Simulation summary

We ran AFQMC on cohesion (against r2SCAN) on double perovskite Ba2YSbO6 (Fm-3m) and found that its correction by AFQMC to the cohesive energy is 0.02 eV per atom.

When MgCdO2 (I41/amd) is calculated with AFQMC on cohesion (against r2SCAN), the correction by AFQMC to the cohesive energy is -0.03 eV per atom.